MgLa₃N [Pmmm], -3% biaxial strain in (010), no Poisson relaxation / v2-sregTM / theoretical bandgap energy: 0.00 eV
Zr₄PSe₅ [C2/m], +0.8% biaxial strain parallel to (001) / HSE06 / average volume per atom: 23.2 A^3/atom
TiAlTa₂O₈ [P2] / PBEsol / total magnetic moment per atom: 0.08 μB/atom
La2Hf2O5Se2 [I4/mmm] / PBEsol / hole effective mass m_h* harmonically averaged over directions: 0.529 m_0
Zr₂CrAg [P4/mmm], -1% biaxial strain parallel to (001) / r2SCAN / average volume per atom: 18.5 A^3/atom
SrIn [P63/mmc] / PBEsol / isotropic shear modulus μ (Hill approximation): 12.43 GPa / Young's modulus E in the Hill approximation: 31.06 GPa / energy per atom referenced to the R3̄m structure: 58.15 meV/atom / Poisson's ratio (Hill): 0.249 / polycrystalline longitudinal sound velocity: 2.951 km/s / polycrystalline shear wave velocity: 1.706 km/s
CuAg₂N [C2/m] / r2SCAN / heat of formation: 0.65 eV atom⁻¹
ZrCu2Ga [P63/mmc] / PET-MAD-S 1.6 (machine-learned potential) / average volume per atom: 15.1 A^3/atom
La₂Ni₂O₇ [Fd3̄m] / BEEF-vdW / Poisson's ratio (Hill): 0.306 / polycrystalline longitudinal sound velocity: 6.247 km/s / polycrystalline shear wave velocity: 3.305 km/s / Θ_D (elastic): 472.1 K
W3CrMn8 [P3m1] / r2SCAN / average volume per atom: 11.9 A^3/atom
CuAg4Zn4 [I4/mmm] / LDA / theoretical bandgap energy: 0.00 eV
AsFBr2 [Cm] / rev-vdW-DF2 / heat of formation: -1.15 eV atom⁻¹
Pb₂Cd₃SeTe₄ [Cm] / evGW0@r2SCAN / theoretical minimum direct band gap: 1.872 eV
TiPdGe [P6̄2m], +1.6% uniaxial deformation along [0001] / r2SCAN+SOC / DOS within ~0.2 eV of E_F: 0.524 states/eV per atom / strain energy E_s: 1.624 meV/atom / uniaxial stress (+ tensile, − compressive): 1.781 GPa
ordered Ga₀.₂₅Al₀.₇₅P₀.₂₅As₀.₇₅ [P3m1] / MS1 / average volume per atom: 22.5 A^3/atom
ordered NaAlAs₀.₇₅P₀.₂₅ [P1], lattice fixed to that of Na₄In₄As₃P / HSE06 / theoretical minimum direct band gap: 1.155 eV